Calculations on monoclinic Pd₄Hf₈As₃P [Cm, No. 8] with DFT (r2SCAN) yield a mean distance from the Pd site to its 9 nearest neighbours of 2.777 Å.
With r²SCAN+rVV10, we obtain for monoclinic Co₂Lu₂Y₂Mg₃ [C2/m, No. 12] (42% unlike-species pairs, C2/m ordering) a density of states within about 0.4 eV of the Fermi level of 0.820 states/eV per atom.
With DFT (r2SCAN), we obtain for tetragonal BiZnNaSb [I4/mmm, No. 139] a volume of 28.1 Å³/atom.
With SevenNet-l3i5 (machine-learned potential), we obtain for monoclinic Cu₂YLaCa₂Se₆ [Pm, No. 6] a bulk modulus of 47 GPa.
Calculations on hexagonal In₃PdIrHf₃ [P-6, No. 174] with r²SCAN+rVV10 yield a density of states within about 0.2 eV of the Fermi level of 0.359 states/eV per atom.
Calculations on cubic PoSe₃ [Im-3m, No. 229] (+1.5% (001) biaxial strain) with PBEsol+SOC yield a density of states within about 0.2 eV of the Fermi level of 0.554 states/eV per atom and a mean Fermi velocity of 10.62 10⁵ m/s.
With DFT-LDA, we obtain for trigonal CaCsSbCl₆ [P312, No. 149] (remark: doubtful: it relaxed to a cell whose proportions differ from the given one's by over 8%) a hole mass (harmonic mean over directions) of 1.768 m_e.
Calculations on LuNiZn4 [F-43m] with PET-OMat-S (machine-learned potential) yield a longitudinal speed of sound in a polycrystal of 3.627 km/s, a transverse speed of sound in a polycrystal of 1.361 km/s and an elastic Debye temperature of 184.1 K.
With DFT (r2SCAN), we obtain for orthorhombic SnCa₃F₂ [Cmcm, No. 63] (under 1.5 GPa) (remark: doubtful) a hole mass (harmonic mean over directions) of 0.579 m_e.
Calculations on tetragonal Zn₂Ir₄TiHf [I-4m2, No. 119] with DFT (r2SCAN) yield a density of states within about 0.4 eV of the Fermi level of 0.372 states/eV per atom.
With GW (G₀W₀@r²SCAN), we obtain for triclinic Hg₂Ag₃CuSi₂S₈ [P1, No. 1] a computed smallest direct gap of 1.300 eV.
With BLYP, we obtain for orthorhombic HfCaN₂ [Pmmn, No. 59] a bulk modulus of 116 GPa.